First-principles data

| crystal | symmetry | theory | result | measured |
|---|---|---|---|---|
| KAsS2 | R-3, rhombohedral | hybrid DFT (HSE06) | calculated E_g (direct) 2.67 eV | - |
| Ti4V2O13 | C2/m | hybrid DFT (HSE06) | calculated E_g (direct) 3.40 eV | - |
| ordered BaSnAs0.5P1.5 | Fmm2, orthorhombic | r²SCANh | calculated E_g (direct) 1.54 eV; calculated density 5.23 g/cc; decomposition energy (negative if stable) 68 meV atom⁻¹ | - |
| larnite (Ca2SiO4) | - | hybrid DFT (HSE06) | calculated E_g (direct) 6.64 eV | - |
| Sr2Nb2O7 | Cmc21 | hybrid DFT (HSE06) | calculated E_g (direct) 4.41 eV; calculated band gap with SOC 4.20 eV | band gap = 3.9 eV (layered perovskite) |
| Nb20ScGdLi2O32 | P1, triclinic | hybrid DFT (HSE06) | calculated E_g (direct) 1.10 eV | - |
| Al5ZnTiAs7 | P1, triclinic | hybrid DFT (HSE06) | calculated E_g (direct) 1.93 eV | - |
| zincblende GaAs | F-43m, cubic | hybrid DFT (HSE06) | calculated E_g (direct) 1.34 eV; calculated band gap with SOC 1.22 eV | band gap = 1.43 eV (sphalerite, at Γ) |